MgNi5As [P4/mmm] / PBEsol+DMFT / largest persistent d-electron local moment in the paramagnet 0.178 μB / largest instantaneous d-shell magnetic moment 0.967 μB / quasiparticle mass enhancement factor m*/m_b 1.575
Sn2CuSb3 [Cc], 4 GPa / PET-OMat-S (machine-learned potential) / mean atomic volume 30 Å3/atom
Hf2CuCo3 [P63/mmc] / LDA / average DOS within approximately ±0.4 eV of the Fermi level 1.203 states/eV per atom / largest single-site spin moment (m_max) 0.000 μB
ZrSnO3 [Amm2], +1% biaxial strain parallel to (010) / LMBJ / CBM effective mass 0.43 m0
NiSn2P3 [Cm] / SCAN / average DOS within approximately ±0.4 eV of the Fermi level 0.273 states/eV per atom
cubic Laves phase Al2U / PBEsol / unit cell dimension a 7.614 Å / mass per unit volume 8.789 g/cm^3 / average nearest-neighbor distance 2.847 Å / shortest Al–neighbor distance in the first coordination shell 2.692 Å / first-shell Al bond distance (max.) 2.692 Å [experiment: a = 7.763 Å (MgCu2 type (C15)), density 8.14 g/cm³ (face-centered cubic)]
LaPtGa2 [Cmmm] / HSEsol / computed band gap E_g 0.0 eV
ordered PbS0.4Se0.2Te0.4 [R-3m] / TPSS / directionally averaged hole effective mass (harmonic mean) 0.147 m0
TaTi3C3 [Cmcm], +1.6% biaxial strain parallel to (010) / GFN1-xTB (tight binding) / mean atomic volume 11 Å3/atom
Sn3Cu2Ag7 [P3m1] / PBEsol / formation energy from the elements 0.1 eV per atom
Cr7V [I4/mmm] / HSE06 / average DOS within approximately ±0.2 eV of the Fermi level 0.428 states/eV per atom
NiN4H6O4 [C2/m], 6 GPa / r2SCAN+rVV10 (remark: doubtful) / directionally averaged hole effective mass (harmonic mean) 6.476 m0
C18H16Cl2N4Pd [P-1], 1.5 GPa / DD-r2SCANH / computed minimum vertical band gap 5.511 eV
LiKRbSb [P-6m2] / SevenNet-l3i5 (machine-learned potential) / Voigt–Reuss–Hill shear modulus 8.18 GPa / aggregate Young's modulus Y (VRH) 20.90 GPa / elastic modulus C11 28.67 GPa / elastic modulus C12 12.64 GPa / elastic modulus C13 10.20 GPa / elastic modulus C33 20.11 GPa
C6H2Cl2O4 [P2_1/c], +2% biaxial strain parallel to (001) / HSE06+D3 / computed band gap E_g 2.1 eV
SnCo2Fe [P4/mmm] / PBEsol+DMFT / largest persistent d-electron local moment in the paramagnet 2.538 μB / largest instantaneous d-shell magnetic moment 2.733 μB